Calculated properties

* AlIn5N2As4 [P3m1], Va(N)× defect (4-fold site), cell size N_atoms = 36: r2SCAN average displacement of first-nearest-neighbor atoms away from the defect site 0.065 Å, largest atomic shift in the host crystal 0.707 Å
* La2PTe [R3m], Va(P)× defect, vs. pure elements, 28 atoms/cell: HSE06 (remark: doubtful: it includes the strain energy of another functional's geometry) energy of formation 4.28 eV